{"compound": "(210) orthorhombic BeGeN2 surface", "space_group": "Pna21", "method": "r2SCAN+rVV10", "remark": "may be polar", "surface energy [J/m2]": 2.57}
{"compound": "orthorhombic cesium gallium oxide Cs6GaO3", "space_group": "Immm", "system": "wavelength: 555, thickness: 200", "method": "r2SCAN, for the best-conducting or the mean polarisation", "energy of the lowest plasmon for the best-conducting or the mean polarisation [eV]": 1.71}
{"compound": "3R-CuRhO2", "system": "temperature: 300", "method": "Boltzmann equation in r2SCAN+U", "mean lattice thermal conductivity at 300 K by the Boltzmann equation in r2SCAN+U [W/(m K)]": 73.42, "lattice thermal conductivity in its worst direction at 300 K by the Boltzmann equation in r2SCAN+U [W/(m K)]": 67.98, "ratio of the best direction's lattice thermal conductivity to the worst's at 300 K by the Boltzmann equation in r2SCAN+U": 1.12, "mean width of the phonons, as a share of their frequency, at 300 K by the Boltzmann equation in r2SCAN+U [%]": 0.73, "share of the lattice thermal conductivity that is tunnelling between modes at 300 K by the Boltzmann equation in r2SCAN+U [%]": 0.10}
{"compound": "tetragonal indium hafnium tantalum oxide InHfTaO6", "space_group": "P42nm", "system": "temperature: 300", "method": "Boltzmann equation in r2SCAN", "mean lattice thermal conductivity at 300 K by the Boltzmann equation in r2SCAN [W/(m K)]": 12.40, "lattice thermal conductivity in r2SCAN at 300 K in the worst direction [W/(m K)]": 12.2, "ratio of the best direction's lattice thermal conductivity to the worst's at 300 K by the Boltzmann equation in r2SCAN": 1.05, "mean width of the phonons, as a share of their frequency, at 300 K by the Boltzmann equation in r2SCAN [%]": 1.82, "share of the lattice thermal conductivity that is tunnelling between modes at 300 K by the Boltzmann equation in r2SCAN [%]": 4.32}
{"compound": "trigonal Hg2AsO3", "space_group": "P-31m", "method": "r2SCAN+rVV10", "density [g/cm³]": 6.55, "energy above competing phases [meV/atom]": 100, "cohesive energy [eV/atom]": 2.96}
{"compound": "hexagonal DyHS", "space_group": "P63/mmc", "method": "HSE06 hybrid DFT", "remark": "4f levels left out", "theoretical band gap [eV]": 2.83}
{"compound": "rhombohedral LiBeSc2Ti4N7", "space_group": "R3m", "method": "isotropic Eliashberg theory in r2SCAN", "superconducting temperature by isotropic Eliashberg theory [K]": 10.1}
{"compound": "FeZn3", "space_group": "R-3m", "method": "r2SCAN meta-GGA", "resistivity times mean free path [10⁻¹⁶ Ω m²]": 26.5, "resistivity times mean free path, along the best axis [10⁻¹⁶ Ω m²]": 24.3, "resistivity times mean free path, along the worst axis [10⁻¹⁶ Ω m²]": 32.5, "spin polarisation of the current, negative for the minority spin [%]": 33}
{"compound": "monoclinic yttrium carbide YC7", "space_group": "C2/m", "system": "spin-orbit: if heavy", "method": "phonons alone in r2SCAN, at 300 K", "phonon-limited resistivity at 300 K [μΩ cm]": 19.26, "mean free path of electrons at 300 K in r2SCAN, with any correction for spin-orbit coupling [nm]": 11.2}
{"compound": "(01-18) trigonal PtSn3Se4S4 surface", "space_group": "P-3m1", "method": "r2SCAN+rVV10", "surface energy [J/m2]": 0.49}
{"compound": "orthorhombic strontium iron sulfide SrFe2S3", "space_group": "Pmc21", "method": "r2SCAN meta-GGA", "density [g/cm³]": 3.83, "energy above competing phases [meV/atom]": 42, "cohesive energy [eV/atom]": 4.48}
{"compound": "rhombohedral nickel manganese oxide NiMnO3", "space_group": "R3c", "method": "r2SCAN+U", "remark": "without scattering by spins", "lattice thermal conductivity along a at 300 K by the Boltzmann equation in r2SCAN+U [W/(m K)]": 26.04, "lattice thermal conductivity along b at 300 K by the Boltzmann equation in r2SCAN+U [W/(m K)]": 26.04, "lattice thermal conductivity along c at 300 K by the Boltzmann equation in r2SCAN+U [W/(m K)]": 28.27, "lattice thermal conductivity in its best direction at 300 K by the Boltzmann equation in r2SCAN+U [W/(m K)]": 28.27, "mean lattice thermal conductivity with one isotope of each element at 300 K by the Boltzmann equation in r2SCAN+U [W/(m K)]": 27.27}
{"compound": "orthorhombic tin sulfide SnS", "space_group": "Pnma", "method": "r2SCAN+rVV10, harmonic", "lowest optical phonon at Γ (negative if imaginary) by r2SCAN [cm⁻¹]": 42, "highest phonon at Γ without the LO shift by r2SCAN [cm⁻¹]": 292, "lowest phonon among the waves that double the cell (negative if imaginary) by r2SCAN [cm⁻¹]": 30, "most imaginary phonon (negative, or 0 if there is none) by r2SCAN [cm⁻¹]": 0, "top of the phonon spectrum by r2SCAN [cm⁻¹]": 292, "mean phonon frequency by r2SCAN [cm⁻¹]": 149}
{"compound": "Y8Cu7MgO20", "space_group": "P1", "method": "r2SCAN+U", "bulk modulus [GPa]": 130}
{"compound": "rhombohedral Ga2BP3N8", "space_group": "R3", "method": "r2SCAN meta-GGA", "net magnetic moment [μB/atom]": 0.00}
{"compound": "CdZnSbAs", "space_group": "Pca21", "method": "r2SCAN's bands fitted to HSE06's (with spin-orbit coupling)", "band gap of the bands used, in HSE06 with spin-orbit coupling [eV]": 0.44}
{"compound": "cubic Cs2CuSbCl6", "space_group": "Fm-3m", "method": "r2SCAN+U+rVV10", "density [g/cm³]": 3.99, "energy above competing phases [meV/atom]": 11}
{"compound": "(011) orthorhombic ScSbTe3 surface", "space_group": "Fddd", "method": "r2SCAN meta-GGA", "surface energy [J/m2]": 0.24}
{"compound": "cubic niobium platinum germanide Nb6PtGe", "space_group": "Pm-3", "method": "r2SCAN meta-GGA", "density [g/cm³]": 9.97, "cohesive energy [eV/atom]": 6.39, "states at Fermi level [per eV per atom]": 1.208}
{"compound": "(213) tetragonal intermetallic Fe2Ni surface", "space_group": "I4/mmm", "method": "r2SCAN meta-GGA", "work function [eV]": 4.26}
{"compound": "hexagonal cobalt germanide CoGe", "space_group": "P-62m", "method": "r2SCAN meta-GGA", "energy above competing phases [meV/atom]": 31, "states at Fermi level [per eV per atom]": 0.27}
{"compound": "hexagonal thallium indium sulfide TlInS2", "space_group": "P63/mmc", "method": "r2SCAN meta-GGA", "bulk modulus [GPa]": 54}
{"compound": "monoclinic bismuth oxide BiO2", "space_group": "C2/c", "method": "perturbation theory (r2SCAN)", "electronic permittivity, as AMSET was given it": 6.3}
{"compound": "hexagonal lithium tantalum sulfide Li2Ta3S6", "space_group": "P63/mcm", "method": "r2SCAN meta-GGA", "density [g/cm³]": 6.61, "energy above competing phases [meV/atom]": -14, "cohesive energy [eV/atom]": 5.49, "states at Fermi level [per eV per atom]": 0.27}